Computed values

Compound	Space group	Method	Sommerfeld coefficient γ in r2SCAN [mJ/(mol K²)]
MgScB4	#51	r²SCAN with the coupling to phonons	2.48